According to r2SCAN, magnetite (triiron tetraoxide) has a density of states within about 0.4 eV of the Fermi level of 0.474 states/eV per atom and a spin polarisation near the Fermi level of -99.89 %.
At the PBEsol level, Cd2Rh in P4/mmm shows a density of states within about 0.4 eV of the Fermi level of 0.379 states/eV per atom, a shear modulus (Hill average) of 47.27 GPa, a Young's modulus (Hill average) of 123.1 GPa, a highest zone-centre vibration of the computed cell of 235.2 cm⁻¹, a Poisson's ratio (Hill average) of 0.302 and a longitudinal speed of sound in a polycrystal of 4.314 km/s.
According to PBEsol, hcp scandium has a density of states within about 0.4 eV of the Fermi level of 1.699 states/eV per atom, a Drude plasma energy (mean over directions) of 3.937 eV, a Drude plasma energy (in the basal plane) of 3.209 eV, a Drude plasma energy (along c) of 5.090 eV, a resistivity times mean free path, ρλ (mean over directions) of 8.709 10⁻¹⁶ Ω m² and a resistivity times mean free path, ρλ (in the basal plane) of 13.64 10⁻¹⁶ Ω m².
According to r2SCAN, Pd5Zn in C2/m has a density of states within about 0.4 eV of the Fermi level of 1.075 states/eV per atom.
At the r2SCAN level, Sr2NiAu3Zn4 in Amm2 shows a density of states within about 0.4 eV of the Fermi level of 0.452 states/eV per atom, a highest zone-centre vibration of the computed cell of 234.0 cm⁻¹ and an energy of mixing from SrAu2Zn2 and SrNi2Zn2 in the I4/mmm structure of -11.79 meV/atom.
At the PBEsol+U level, ordered GdCoSi1.5Ge1.5 in C2 shows a density of states within about 0.4 eV of the Fermi level of 0.319 states/eV per atom, a spin polarisation near the Fermi level of 2.33 % and a largest spin moment on one atom of 6.895 μB.
According to PBEsol, ordered PbSi0.5Ge2.5 in Cm has a density of states within about 0.4 eV of the Fermi level of 0.175 states/eV per atom, a shear modulus (Hill average) of 26.91 GPa, a Young's modulus (Hill average) of 69.05 GPa, a highest zone-centre vibration of the computed cell of 349.9 cm⁻¹, an energy of mixing from PbSi3 and PbGe3 in the C2/m structure of 5.734 meV/atom and a Poisson's ratio (Hill average) of 0.283.
At the LDA level, MgPdScZn in Imm2 shows a density of states within about 0.4 eV of the Fermi level of 0.602 states/eV per atom.
At the BLYP level, FeIr3 in P4/mmm shows a density of states within about 0.4 eV of the Fermi level of 1.127 states/eV per atom and a largest spin moment on one atom of 2.816 μB.
According to HSE06, As2La3 in C2/m has a density of states within about 0.4 eV of the Fermi level of 0.543 states/eV per atom.
According to mBEEF, Ge4Mn3Ti5 in C2/m (remark: doubtful) has a density of states within about 0.4 eV of the Fermi level of 0.627 states/eV per atom, a spin polarisation near the Fermi level of 4.19 % and a largest spin moment on one atom of 2.637 μB.
At the HSE06 level, Al2Cu2MoV in P4mm shows a density of states within about 0.4 eV of the Fermi level of 0.342 states/eV per atom and an energy of mixing from VCuAl and MoCuAl in the P4/nmm structure of -6.394 meV/atom.